Calculated properties

r2SCAN+rVV10 gives a single niobium atom on the (110) face of tantalum (remark: functionals disagree on its spin) an adatom–Ta bond length (shortest) at the lowest-barrier diffusion transition state of 2.54 Å, a z_TS − z_top(clean) for the lowest-barrier hop of 1.97 Å, a Bader charge at the saddle point of the lowest-barrier hop of -0.01 e and a Hirshfeld spin moment (absolute value) of the diffusing adatom at the top of the lowest hopping barrier of 1.56 μ_B.